{"compound": "LuInSe₂", "space_group": "No. 160", "system": "-1% (0001) biaxial strain", "method": "HSE06 hybrid DFT", "lattice parameter a [Å]": 4.011, "cell length c [Å]": 23.70, "volumetric mass density [g/cm^3]": 6.753, "mean distance to the closest neighbouring atom [Å]": 2.928, "smallest first-neighbour distance of indium [Å]": 3.266, "first-shell In bond distance (max.) [Å]": 3.332}